Simulation summary

In3Ga4P6As (Cm), -0.75% biaxial strain in the (100) plane by r2SCAN => mean electron mass 0.10 electron masses
tetragonal SnCd2SiP4 (#82) by SOGGA11 => mean electron mass 0.18 electron masses
SbN9 (R-3) by MVS => mean electron mass 1.52 electron masses
orthorhombic Zn3BeSeTe3 (#38) by r2SCAN => mean electron mass 0.15 electron masses
orthorhombic SeO3 (#63) by LDA (remark: doubtful: it relaxed to a cell whose proportions differ from the given one's by over 8%) => mean electron mass 0.56 electron masses
rhombohedral BiOsBa2O6 (#148) by TASK => mean electron mass 0.67 electron masses
CsIBr6 (R-3) by r2SCAN (remark: doubtful) => mean electron mass 0.93 electron masses
monoclinic Ga3InTe2Se2 (#8) by TASK => mean electron mass 0.19 electron masses
tetragonal GaInCu2S4 (#121), under 4.5 GPa pressure by r2SCAN => mean electron mass 0.15 electron masses
Cd5SnS5Se (Cm) by GLLB-SC => mean electron mass 0.40 electron masses
triclinic C14H12N2O4 (#2) by r2SCAN (remark: doubtful) => mean electron mass 3.08 electron masses
rhombohedral SrAsH (#160), biaxially strained by +1.5% in the (0001) plane, cell otherwise fixed by PBEsol+D3 => mean electron mass 0.36 electron masses